Computed values

We ran PBEsol on Rb2AgF5 (P4/mmm) (-1.5% uniaxial strain along [100], other dimensions held) and found that its density of states within about 0.2 eV of the Fermi level is 0.643 states/eV per atom, its energy relative to the unstrained cell is 0.369 meV/atom and its uniaxial stress, positive in tension is -0.500 GPa. When Fe4CoPb2 (R-3m) is calculated with MACE-MPA-0 (machine-learned potential) (remark: without LO-TO splitting), the highest zone-center phonon is 207 cm⁻¹.